| Formula | Symmetry | System | Functional | Remark | Result |
|---|---|---|---|---|---|
| chalcopyrite AlCuS2 | I-42d | Fe_Al center, on 1 of 8 sublattice sites | TM | - | net magnetic moment of the simulation cell (spin only) 5 μB; largest atomic spin magnetic moment 3.464 μB |
| rhombohedral Cr3InMg2S8 | R-3m | Ag_Mg center, on 1 of 4 sublattice sites | DFT-PBEsol | not the ground state | net magnetic moment of the simulation cell (spin only) 17 μB; largest atomic spin magnetic moment 2.746 μB |
| rhombohedral GaTlF6 | R-3 | neutral V_Tl center, 32 atoms per supercell | DFT (LDA) | - | net magnetic moment of the simulation cell (spin only) 3 μB; largest atomic spin magnetic moment 0.377 μB |
| scheelite-type WBaO4 | I41/a | Ce_Ba center, on 1 of 4 sublattice sites | TASK | - | net magnetic moment of the simulation cell (spin only) 2 μB; largest atomic spin magnetic moment 1.082 μB |
| chalcopyrite CdSnAs2 | I-42d | In substituting for Sn, 1 in 8 | DFT (LDA) | doubtful | net magnetic moment of the simulation cell (spin only) 0.179 μB; largest atomic spin magnetic moment 0.023 μB |
| tetragonal Al2NiO4 | I41/amd | Sn_Ni center, on 1 of 4 sublattice sites | HSE03 | - | net magnetic moment of the simulation cell (spin only) 4.094 μB; largest atomic spin magnetic moment 1.685 μB |
| monoclinic PdSe6Cl2 | P21/c | As_Se center (site 1 of 3), on 1 of 24 sublattice sites | rVV10 | - | net magnetic moment of the simulation cell (spin only) 1 μB; largest atomic spin magnetic moment 0.353 μB |
| monoclinic Y2O3 | C2/m | Sr_Y center (site 2 of 3), on 1 of 12 sublattice sites | DFT-PBEsol | - | net magnetic moment of the simulation cell (spin only) 0.985 μB; largest atomic spin magnetic moment 0.181 μB |
| Hf3CrAl2C2 | P3m1 | N substituting for C (next to 3 Cr and 3 Hf), 1 in 8 | DFT-HSE06 | - | net magnetic moment of the simulation cell (spin only) 8.865 μB; largest atomic spin magnetic moment 2.449 μB |
| monoclinic Nb2TiMgO8 | C2 | neutral V_Nb center (4-fold site), 24 atoms per supercell | DFT-r2SCAN | - | net magnetic moment of the simulation cell (spin only) 5 μB |
| hexagonal MoMgN2 | P63/mmc | Ca_Mo center, on 1 of 8 sublattice sites | r2SCAN+D3(BJ)-ATM | doubtful: the moment doesn't fit the electron count, so bands are partly filled on this k-mesh | net magnetic moment of the simulation cell (spin only) 2.125 μB; largest atomic spin magnetic moment 0.362 μB |
| CaSn2O4 | Imma | As substituting for Sn (2-fold site), 25% As | mTASK | - | net magnetic moment of the simulation cell (spin only) 1 μB; largest atomic spin magnetic moment 0.428 μB |